First-principles data

According to HSE, Sb substituting for N (site 4 of 6) in AlB2N3 in Pm (1 in 36) has a computed largest spacing between adjacent energy levels near the Fermi level of 2.374 eV and a computed occupied-unoccupied gap of 2.374 eV.
According to GGA-PBEsol, a Pd_{Ge} center in zinc metagermanate in No. 62 (on 1 of 8 sublattice sites) has a ΔE_sub of 4.0 eV.
According to GGA-PBEsol, a (110)-oriented surface of BaY₂Ag₃ in No. 123 (10.5 Å slab) has a γ_surf of 0.8 J/m2.
At the r2SCAN+D3(BJ) level, a neutral Hf vacancy (site 3 of 4) in Hf2Se3Te in P3m1 (36-atom cell) shows an average outward relaxation of the first-neighbor shell around the defect of 0.385 angstrom and a displacement d_max of the most displaced host atom of 0.902 angstrom.